Simulation summary

r2SCAN meta-GGA gives ordered W₀.₂₅Mo₀.₇₅ (space group #10) (+2.4% axial strain along [001] at fixed cross-section) a density of states within about 0.2 eV of the Fermi energy of 0.514 states/eV per atom, an average electron speed at the Fermi level of 7.521 10⁵ m/s and a σ_uniaxial (tensile > 0) of 10.44 GPa.